Calculated properties

formula & system & theory & remark & log10 relative uptake rate (H-terminated Si vs. SiO$_{2}$, 400 °C, lower limit) & log10 relative uptake rate (H-terminated Si vs. SiO$_{2}$, 500 °C, lower limit) & log10 relative uptake rate (H-terminated Si vs. SiO$_{2}$, 600 °C, lower limit) & upper limit on the base-10 logarithm of the ratio of precursor uptake rates on hydrogen-passivated silicon versus SiO$_{2}$ at 400 °C & upper limit on the base-10 logarithm of the ratio of precursor uptake rates on hydrogen-passivated silicon versus SiO$_{2}$ at 500 °C & upper limit on the base-10 logarithm of the ratio of precursor uptake rates on hydrogen-passivated silicon versus SiO$_{2}$ at 600 °C \\
\hline
dimerized Si(100) (2×1) with one Si-H bond on every dimer atom vs. a-SiO$_{2}$ with [OH] = 4.1 nm⁻² & initial uptake of (tert-butyl)phosphine with no inhibitor, precursor partial pressure 10 Pa & transition-state theory on HSE06-D3(BJ)//r2SCAN+rVV10 (no better than guessing on published processes) & r2SCAN+rVV10 missed its lab check on sticking probabilities; first steps on ideal surfaces, not a film's selectivity; one patch of a glass that a learned potential made; the limits are for a further step that takes 1 s or no time; the slab has a lower form; this approach missed its lab check on selectivity; uptake on SiO2 may be too low & 5.0 & 2.9 & 2.7 & 11.1 & 9.8 & 8.9 \\